DFT results

Compound, Space group, Case, Theory, Remark, Result
Ru₂Al₃, "I4/mmm, tetragonal", "C trapped at a vacancy of Al, minimum-energy Al position, C coordination: 4 Ru + 1 Al", r2SCAN, not checked against measurements, "binding energy of interstitial C to the vacancy (positive if they attract, without zero-point energy) 2.29 eV; binding energy of interstitial C to the vacancy (positive if they attract, with zero-point energy) 2.31 eV"
Ti2AlN, P63/mmc, "C trapped at a vacancy of Al, C next to 3 Ti and 2 Al", r2SCAN, "not checked against measurements; the lowest interstitial has a host atom off its site, which may take a high barrier to reach; in the undisturbed crystal it would dissolve less, bind to vacancies more strongly and perhaps move faster; a site further from the vacancy may bind it more", "binding energy of interstitial C to the vacancy (positive if they attract, without zero-point energy) -0.11 eV; binding energy of interstitial C to the vacancy (positive if they attract, with zero-point energy) -0.07 eV"
NiSi, Pnma, "C trapped at a vacancy of Si, C next to 5 Ni", PBEsol on rescaled r2SCAN geometries, not checked against measurements, "binding energy of interstitial C to the vacancy (positive if they attract, without zero-point energy) 1.75 eV; binding energy of interstitial C to the vacancy (positive if they attract, with zero-point energy from r2SCAN) 1.79 eV"